First-principles data

| Formula | Space group | System | expt. | Theory | Remark | Result |
|---|---|---|---|---|---|---|
| silicon carbide | #187 | -1% uniaxial deformation along [0001] | unstrained SiC (3C, F-43m): smallest direct gap 6.0 eV (298 K) | GFN1-xTB (tight binding) | - | calculated minimum direct band gap 2.248 eV |
| La2ZrScGe2 | Immm | - | - | PET-OMat-S (machine-learned potential) | without LO-TO splitting | highest phonon wavenumber at q = 0 (without LO–TO splitting) 220 cm-1 |
| CsLi$_{2}$TeI | #107 | - | - | GGA-PBEsol | - | lowest zone-center optical phonon frequency (negative if imaginary) 48.28 cm-1; orientation-averaged phonon thermal conductivity at 300 K 0.758 W m⁻¹ K⁻¹; lattice contribution to the thermal conductivity normal to the c axis at 300 K 0.946 W m⁻¹ K⁻¹; c-axis lattice thermal conductivity at 300 K 0.381 W m⁻¹ K⁻¹; average κ$_{L}$ at 300 K (isotopically pure) 0.766 W m⁻¹ K⁻¹; direction-averaged optical dielectric constant 4.145 |
| ordered Sr$_{0.75}$Ca$_{0.25}$O | #65 | - | - | rigid-ion Morse (force field) | - | incompressibility 84 GPa |
| TiMoRu | #129 | - | - | HSE06 hybrid DFT | - | lowest zone-center optical phonon frequency (negative if imaginary) 105.8 cm-1 |
| Fe6InPb5 | Imm2 | - | - | PBEsol+DMFT | - | largest local d moment surviving at long times in the paramagnet 2.044 μ_B; maximum instantaneous local moment of a d shell 2.453 μ_B |
| delafossite silver gallium oxide | #166 | - | band gap 2.38 eV (α, delafossite) | evGW@r2SCAN | - | calculated energy band gap 2.36 eV |
| ScZrRuCo | #99 | (100) biaxial strain, ε$_{∥}$ = +2.4%, ε$_{⊥}$ = 0 | - | HSE06 hybrid DFT | - | DOS near E$_{F}$ (about ±0.2 eV) 0.236 states/eV per atom; mean Fermi velocity ⟨v$_{F}$⟩ 5.457 10⁵ m/s; strain energy 17.80 meV/atom; ⟨σ$_{∥}$⟩ (tension positive) 7.874 GPa |
| AlNiPt$_{2}$ | #123 | - | - | PET-OMat-S (machine-learned potential) | - | maximum zone-centre vibrational frequency of the computational cell 285.4 cm-1 |
| Pt$_{2}$AuCu | #123 | - | - | EAM (force field) | - | volume per atom 14.4 Å³/atom |
| SrIn$_{2}$H$_{2}$ | #164 | - | - | GGA-PBEsol | - | elastic stiffness coefficient c$_{33}$ 46.89 GPa; elastic stiffness coefficient c$_{44}$ 29.25 GPa; polarization-averaged intraband plasma energy 1.538 eV; unscreened plasma energy in the basal plane 1.559 eV; direction-averaged ρλ 123.1 10⁻¹⁶ Ω m²; basal-plane ρλ 131.3 10⁻¹⁶ Ω m² |
| Ta4Nb4MnFe | Cmmm | +1.6% uniaxial strain along [010] | - | r2SCAN meta-GGA | - | maximum first-shell bond length around iron 2.701 Å; average Poisson strain -0.419 % |
| BaLaAgS$_{3}$ | #63 | -3% uniaxial deformation along [001] | - | vdW-DF-C09 | - | volume per atom 24.9 Å³/atom |
| SnPbGe$_{4}$S$_{2}$Te$_{4}$ | #8 | +1.5% (001) biaxial strain | - | HSE06 hybrid DFT | without LO-TO splitting | highest phonon wavenumber at q = 0 (without LO–TO splitting) 221 cm-1 |
| ordered Al$_{0.25}$In$_{0.25}$Ga$_{0.5}$As$_{0.75}$Sb$_{0.25}$ | #38 | (001) biaxial strain, ε$_{∥}$ = +4.5%, ε$_{⊥}$ = 0 | - | HSE06 hybrid DFT | - | strain energy 43.16 meV/atom; ⟨σ$_{∥}$⟩ (tension positive) 5.292 GPa |
| vanadium phosphide | #109 | using the WP cell parameters | - | HSE06 hybrid DFT | - | lowest zone-center optical phonon frequency (negative if imaginary) 191.6 cm-1 |
| Li$_{2}$BaI$_{4}$ | #12 | - | - | GGA-PBEsol | doubtful: two programs disagree under PBEsol | electron effective mass 0.66 m_e |
| ordered LaRu$_{2}$Si$_{1.5}$Ge$_{0.5}$N | #38 | - | - | GGA-PBEsol | - | DOS near E$_{F}$ (about ±0.4 eV) 0.424 states/eV per atom; maximum zone-centre vibrational frequency of the computational cell 953.4 cm-1 |
| Fe4BiAs | Imma | - | - | GGA-PBEsol | - | incompressibility 82 GPa |
| WPtAgAl | F-43m | - | - | TM | - | calculated energy band gap 0.00 eV |
| CaRhCoP2 | I-4m2 | +4.5% shear strain between [110] and [001] | - | PBEsol+SOC | - | DOS near E$_{F}$ (about ±0.2 eV) 0.608 states/eV per atom; max. atomic spin moment m$_{s}$ 0.676 μ_B; largest single-atom μ$_{orb}$ (magnitude) 0.006 μ_B |
| TlTeH | #2 | -0.8% (100) biaxial strain | - | r2SCAN+rVV10 | doubtful: the result may have an error that comes from the set-up or the analysis | lowest zone-center optical phonon frequency (negative if imaginary) -56.30 cm-1 |
| ordered Rb$_{0.5}$Na$_{0.5}$Au$_{2}$P | #82 | - | - | HSE06 hybrid DFT | - | calculated minimum direct band gap 0.898 eV |
| Ti$_{2}$TaMoNb$_{2}$C$_{6}$ | #5 | -1.5% (001) biaxial strain | - | PET-MAD-S 1.6 (machine-learned potential) | - | strain energy 6.697 meV/atom; ⟨σ$_{∥}$⟩ (tension positive) -6.892 GPa |
| ordered In$_{0.5}$Ga$_{0.25}$Al$_{0.25}$P | #25 | using the In$_{2}$GaAlAs$_{4}$ cell parameters | unstrained In0.5Ga0.25Al0.25P (alloy, F-43m): band gap 2.25 eV (disordered alloy, at direct-indirect crossover composition) | HSE06 hybrid DFT | - | calculated energy band gap 1.43 eV |
| LiTiPdAl | #216 | - | - | PET-OMAD-S (machine-learned potential) | - | incompressibility 117 GPa |
| ordered In$_{0.4}$Ga$_{0.4}$Al$_{0.2}$Sb | #160 | - | - | r2SCAN meta-GGA | doubtful: two programs disagree under PBEsol | c-axis lattice thermal conductivity at 300 K 9.586 W m⁻¹ K⁻¹ |
| CsKLi$_{2}$ZrSe$_{4}$ | #3 | - | - | CAM-B3LYP | - | calculated energy band gap 6.28 eV |
| Sr$_{3}$Ag$_{2}$Cu$_{2}$P$_{4}$ | #164 | - | - | PET-OMat-S (machine-learned potential) | - | incompressibility 60 GPa |
| monoclinic indium monoselenide | - | sheared by +1.12% between the [010] and [100] axes | unstrained InSe (phase not stated): electron mobility 900 cm²/(V s) (298 K), hole mobility 5 cm²/(V s) | PBEsol on HSE06 bands+SOC | - | directionally averaged electron mobility at 300 K 182.7 cm²/(V s); directionally averaged hole mobility at 300 K 141.1 cm²/(V s) |
| C15 ZrCr$_{2}$ | - | - | - | rVV10 | - | DOS near E$_{F}$ (about ±0.2 eV) 0.708 states/eV per atom |
| Ca4BiTe2Br | I4/mmm | - | - | GGA-PBEsol | - | volume per atom 31.0 Å³/atom |